1. m-hafnia, complex formed by a vacancy on the O sublattice and an In dopant on a Hf site, charge 0, spin 1/2, on the O site with 3 Hf at a mean 2.08 Å, about C1 symmetry, nucleus: Hf with 6 O at 2.03 to 2.16 Å, 3.86 Å from the atom with the most spin: r2SCAN on HSE06 geometries (remark: this charge is never the stable one; the isotropic part lacks core polarization) isotropic ¹⁷⁷Hf hyperfine coupling a 60.2 MHz, axial ¹⁷⁷Hf hyperfine coupling b (A∥ = a + 2b) 5.88 MHz